Simulation summary

amorphous HfO2 (6.7 OH/nm²), etch step HF(g) → F (on 1 Hf) + H (on 1 O) (HF splitting its H-F bond, starting over Hf and O), 1.19 nm² supercell; ωB97M-V//r²SCAN+rVV10 (remark: not checked against measurements; one patch of a glass that a learned potential made; other bonds change too); overall reaction energy of the same dissociative step from non-interacting reactants to the most stable final state found (which may not be bonded as written): -1.06 eV
bare monoclinic ZrO2(001) slab, etch step HCl(g) → Cl (on 2 Zr) + H (on 1 O) (HCl splitting its H-Cl bond, starting over Zr and O), cell area 1.07 nm²; RPBE//r²SCAN+rVV10 (remark: not checked against measurements; other bonds change too; the surface is metastable, as it has a lower form); energy of the same dissociation (from the separated reactants to its lowest product found, which may be bonded otherwise than in the equation): -1.62 eV
amorphous InGaZnO4 (6.9 OH/nm²), etch step HF(g) → F (on 1 Ga) + H (on 1 O) (HF splitting its H-F bond, starting over Ga and O), 1.16 nm² supercell; HSE06-D3(BJ)//r²SCAN+rVV10 (remark: not checked against measurements; one patch of a glass that a learned potential made; other bonds change too; the surface is metastable, as it has a lower form); overall reaction energy of the same dissociative step from non-interacting reactants to the most stable final state found (which may not be bonded as written): -1.52 eV
bare TiO2 anatase (101), etch step *TiF2 + HF(g) → *TiF2-F + H (on 1 O) (HF splitting its H-F bond; once the site has reacted with 2 HF), 1.16 nm² supercell; RPBE//r²SCAN+rVV10 (remark: not checked against measurements; other bonds change too); overall reaction energy of the same dissociative step from non-interacting reactants to the most stable final state found (which may not be bonded as written): -0.85 eV